Calculated properties

An O atom (bonded to 3 In and 1 Zn at 2.13 to 2.32 Å) in a-In-Zn-O (cation ratio In:Zn = 2:1) (pristine, quenched model 5) was studied in r²SCAN with semicore states (remark: such values missed their lab check; a learned potential made the glass), where its quadrupole coupling C_Q of ¹⁷O equals 4.48 MHz.
Within LAK on r²SCAN geometries, an O atom (bonded to 1 Ga and 2 Zn at 1.80 to 1.94 Å) in amorphous Ga-Zn oxide (Ga:Zn = 1:1) (defect-free, quenched sample 3) (remark: such values missed their lab check; a learned potential made the glass) is found to have a quadrupole coupling C_Q of ¹⁷O of 4.86 MHz.
Within LAK on r²SCAN geometries, an O atom (of a hydroxyl; neighbours Ga at 1.91 Å (which has 5 O), Zn at 1.93 Å (4 O); H at 0.984 Å; 0.98 Å from the defect) at interstitial H (charge +1; as a hydroxyl; nearest metals Ga at 2.4 Å, Ga at 2.5 Å, Zn at 2.5 Å, Ga at 2.6 Å and Ga at 3.4 Å) in a-Ga-Zn-O (cation ratio Ga:Zn = 2:1) (remark: such values missed their lab check; a learned potential made the glass; includes a lasting rearrangement of the glass) is found to have a quadrupole coupling C_Q of ¹⁷O of -5.78 MHz and a field-gradient asymmetry η of 0.67.
Within LAK on r²SCAN geometries, an O atom (bonded to 2 In and 1 Ga; to 2 In, 1 Ga and 1 Zn without the defect; 3.37 Å from the defect) at interstitial H (charge +1; as a hydroxyl; nearest metals Ga at 2.6 Å, Zn at 2.6 Å, In at 2.7 Å, In at 2.7 Å and In at 2.7 Å) in amorphous 2:3:1 indium-gallium-zinc oxide (remark: such values missed their lab check; a learned potential made the glass; the structure isn't a minimum in HSE06; includes a lasting rearrangement of the glass) is found to have a quadrupole coupling C_Q of ¹⁷O of 3.08 MHz.
An O atom (bonded to 1 Ga and 3 Zn; 2.68 Å from the defect) at an O vacancy holding one H (charge +1; as H on metal; the missing O was bonded to 3 Ga; nearest metals Ga at 1.8 Å, Ga at 1.9 Å, Ga at 2.5 Å, Zn at 3.4 Å and Zn at 3.6 Å) in amorphous Ga-Zn oxide (Ga:Zn = 1:2) was studied in r²SCAN (remark: such values missed their lab check; a learned potential made the glass; includes a lasting rearrangement of the glass), where its quadrupole coupling C_Q of ¹⁷O equals -2.56 MHz and its field-gradient asymmetry η equals 0.08.
An O atom (bonded to 3 In and 1 Zn at 2.12 to 2.15 Å) in amorphous 4:1:1 indium-gallium-zinc oxide (pristine, quenched model 5) was studied in LAK on r²SCAN geometries (remark: such values missed their lab check; a learned potential made the glass), where its quadrupole coupling C_Q of ¹⁷O equals 2.25 MHz.
Within LAK on r²SCAN geometries, an O atom (bonded to 1 Ga and 2 Zn; 3.04 Å from the defect) at an O vacancy holding one H (charge -1; as H on metal; the missing O was bonded to 1 In and 2 Zn; nearest metals Zn at 1.6 Å, Zn at 1.8 Å, In at 1.8 Å, Zn at 2.8 Å and In at 2.9 Å) in amorphous In-Ga-Zn oxide (In:Ga:Zn = 1:1:4) (remark: such values missed their lab check; a learned potential made the glass; metals trap two of the electrons, and in HSE06 such forms are almost never as stable as charge +1) is found to have a quadrupole coupling C_Q of ¹⁷O of 4.42 MHz.
Within HSE06 on r²SCAN geometries, an O atom (bonded to 3 In and 1 Zn; 2.68 Å from the defect) at interstitial H (charge +1; as a hydroxyl; nearest metals Zn at 2.5 Å, In at 2.6 Å, In at 2.7 Å, In at 2.9 Å and In at 3.1 Å) in a-In-Zn-O (cation ratio In:Zn = 5:1) (remark: such values missed their lab check; a learned potential made the glass) is found to have a quadrupole coupling C_Q of ¹⁷O of -1.32 MHz.
An O atom (bonded to 2 In and 1 Zn; to 2 In, 1 Ga and 1 Zn without the defect; 2.78 Å from the defect) at interstitial H (charge -1; as H on metal; nearest metals Ga at 1.7 Å, Zn at 1.7 Å, Ga at 2.4 Å, In at 2.9 Å and In at 2.9 Å) in amorphous 3:2:1 indium-gallium-zinc oxide was studied in r²SCAN (remark: such values missed their lab check; a learned potential made the glass; usually not the lowest form at this charge), where its quadrupole coupling C_Q of ¹⁷O equals 3.77 MHz and its field-gradient asymmetry η equals 0.26.
An O atom (bonded to 3 Ga; 3.50 Å from the defect) at an O vacancy (charge +2; the missing O was bonded to 2 In and 2 Ga; nearest metals Ga at 1.7 Å, Ga at 2.2 Å, In at 2.5 Å, In at 2.9 Å and Ga at 3.1 Å) in amorphous In-Ga oxide (In:Ga = 1:5) was studied in LAK on r²SCAN geometries (remark: such values missed their lab check; a learned potential made the glass; includes a lasting rearrangement of the glass), where its quadrupole coupling C_Q of ¹⁷O equals 4.44 MHz.
An O atom (bonded to 3 In and 1 Ga at 1.94 to 2.32 Å) in a-In-Ga-O (cation ratio In:Ga = 2:1) (pristine, quenched model 6) was studied in r²SCAN with semicore states (remark: such values missed their lab check; a learned potential made the glass), where its quadrupole coupling C_Q of ¹⁷O equals -2.67 MHz.
An O atom (bonded to 2 In and 1 Ga; 3.08 Å from the defect) at interstitial H (charge -1; as H on metal; nearest metals In at 1.8 Å, Ga at 1.9 Å, Ga at 2.7 Å, Ga at 3.2 Å and In at 3.2 Å) in amorphous 2:1:1 indium-gallium-zinc oxide was studied in HSE06 on r²SCAN geometries (remark: such values missed their lab check; a learned potential made the glass; the structure isn't a minimum in HSE06; usually not the lowest form at this charge; includes a lasting rearrangement of the glass), where its quadrupole coupling C_Q of ¹⁷O equals 5.14 MHz.
An O atom (bonded to 3 In and 1 Zn; 2.00 Å from the defect) at an O vacancy (charge +2; the missing O was bonded to 1 In and 3 Zn; nearest metals In at 1.9 Å, Zn at 2.2 Å, Zn at 2.6 Å, Zn at 3.0 Å and Zn at 3.3 Å) in a-In-Zn-O (cation ratio In:Zn = 1:1) was studied in HSE06 on r²SCAN geometries (remark: such values missed their lab check; a learned potential made the glass; includes a lasting rearrangement of the glass), where its quadrupole coupling C_Q of ¹⁷O equals -3.80 MHz.
An O atom (of a hydroxyl; neighbours In at 2.17 Å (which has 6 O), In at 2.23 Å (5 O); H at 0.986 Å; 0.99 Å from the defect) at interstitial H (charge -1; as a hydroxyl; nearest metals In at 2.7 Å, In at 2.7 Å, In at 2.7 Å, In at 2.8 Å and Ga at 3.1 Å) in amorphous 3:1:1 indium-gallium-zinc oxide was studied in LAK on r²SCAN geometries (remark: such values missed their lab check; a learned potential made the glass; metals trap two of the electrons, and in HSE06 such forms are almost never as stable as charge +1; includes a lasting rearrangement of the glass), where its quadrupole coupling C_Q of ¹⁷O equals -5.53 MHz and its field-gradient asymmetry η equals 0.78.
An O atom (bonded to 3 Ga at 1.80 to 1.99 Å) in glassy Ga₂O₃ (pristine, quenched model 5) was studied in LAK on r²SCAN geometries (remark: such values missed their lab check; a learned potential made the glass), where its quadrupole coupling C_Q of ¹⁷O equals 3.06 MHz.
An O atom (bonded to 1 In and 3 Zn; 3.56 Å from the defect) (the higher in coupling of 2 such) at interstitial H (charge -1; as a hydroxyl; nearest metals Zn at 2.3 Å, Zn at 2.6 Å, In at 2.7 Å, In at 2.9 Å and In at 2.9 Å) in amorphous 5:1:6 indium-gallium-zinc oxide was studied in HSE06 on r²SCAN geometries (remark: such values missed their lab check; a learned potential made the glass; it may ionize in a larger cell; metals trap two of the electrons, and in HSE06 such forms are almost never as stable as charge +1; includes a lasting rearrangement of the glass), where its quadrupole coupling C_Q of ¹⁷O equals -1.60 MHz.